Computed values

Task: estimate the r²SCAN result for YC₂ (C2/m).
Answer: N(E) within ~0.4 eV of E_F 0.112 states/eV per atom

Q: What does SCAN+rVV10 give for TaMoRu₃Pt₃ (P-6m2)?
A: The N(E) within ~0.4 eV of E_F is 0.552 states/eV per atom.

Task: estimate the r²SCAN result for L12 MnNi3 (Pm-3m).
Answer: N(E) within ~0.4 eV of E_F 0.633 states/eV per atom, spin polarization ratio near the Fermi energy -27.89 % and largest on-site spin moment 3.615 Bohr magnetons
Experimentally, it has an ordered moment of 3.15 μB (for Mn, atomically ordered alloy, approximate value).

Q: What does PBEsol give for substitutional Pb on the Sb site (PbSb) in Sc₄SbS₃ (P6₃/mmc) (1 of 6 replaced)?
A: The N(E) within ~0.4 eV of E_F is 0.520 states/eV per atom.

Q: What does r²SCAN give for a neutral Co antisite on the Sc site (CoSc) in Sc₂Co₃Si (P6₃/mmc) (36-atom host supercell)?
A: The N(E) within ~0.4 eV of E_F is 0.719 states/eV per atom, the spin polarization ratio near the Fermi energy is -33.76 %, the cell spin magnetic moment is 16.57 Bohr magnetons and the largest on-site spin moment is 1.777 Bohr magnetons.

Task: estimate the r2SCAN-L result for a neutral Ga antisite on the Pt site (GaPt) (site 1 of 4) in Ca₂Pt₇GaP₃ (I-4m2) (26-atom host supercell).
Answer: N(E) within ~0.4 eV of E_F 0.365 states/eV per atom

Q: What does r²SCAN give for Pt₁₂GaSn₃ (P4/mmm)?
A: The N(E) within ~0.4 eV of E_F is 0.378 states/eV per atom.

Q: What does r²SCAN give for a neutral Ni-on-Zn antisite (site 1 of 5) in Y2NiZn7 (P-4m2) (30-atom cell)?
A: The N(E) within ~0.4 eV of E_F is 0.561 states/eV per atom.

Q: What does r2SCAN+rVV10 give for substitutional Cu on the Pt site (CuPt) in a sheet of PtPdTe₃S (1 of 4 replaced)?
A: The N(E) within ~0.4 eV of E_F is 0.387 states/eV per atom.

Task: estimate the v2-sregTM result for a neutral Sr antisite on the Pt site (SrPt) (12-fold site) in SrPt₃P (Pm) (30-atom host supercell).
Answer: N(E) within ~0.4 eV of E_F 0.435 states/eV per atom

Task: estimate the PBEsol result for Ba₂ScPd₄Sb₃ (P-4m2).
Answer: N(E) within ~0.4 eV of E_F 0.560 states/eV per atom

Q: What does optB88-vdW give for a neutral Y vacancy in Y3IrRhPtZn3 (P3) (27-atom cell)?
A: The N(E) within ~0.4 eV of E_F is 0.472 states/eV per atom.

Task: estimate the r²SCAN result for substitutional Hf on the Zr site (HfZr) (14-fold site) in Zr₆Ru₅Pd (C2/m) (1 of 12 replaced).
Answer: N(E) within ~0.4 eV of E_F 0.530 states/eV per atom

Task: estimate the PBEsol result for a neutral vacancy on the Nb sublattice (VNb) (next to 12 Mn and 4 Nb) in Nb₃Mn₈Si (P3m1) (36-atom host supercell).
Answer: N(E) within ~0.4 eV of E_F 1.196 states/eV per atom, cell spin magnetic moment 0.000 Bohr magnetons and largest on-site spin moment 0.000 Bohr magnetons

Task: estimate the r2SCAN+D4 result for a neutral F interstitial (Fᵢ) in CsRbHgF₆ (P3m1) (27-atom host supercell) (remark: doubtful: the cells may differ in a second way, such as a distortion that only some of them made, so their differences needn't come from the stated change).
Answer: N(E) within ~0.4 eV of E_F 0.474 states/eV per atom

Q: What does HSE06 give for Nb₂VCN₂ (P3m1)?
A: The N(E) within ~0.4 eV of E_F is 0.315 states/eV per atom.